First-principles data

PET-OMat-S (machine-learned potential) run on orthorhombic Ga₃As₂Sb (Imm2) finished: shear modulus (VRH average) = 35.00 GPa, isotropic Young's modulus in the Voigt–Reuss–Hill (VRH) scheme = 86.17 GPa, Poisson's ratio (Voigt–Reuss–Hill average) = 0.231, estimated Vickers hardness (empirical correlation) = 5.285 GPa, speed of sound (longitudinal, polycrystalline) = 4.403 km s⁻¹, transverse elastic wave velocity in the polycrystal = 2.604 km s⁻¹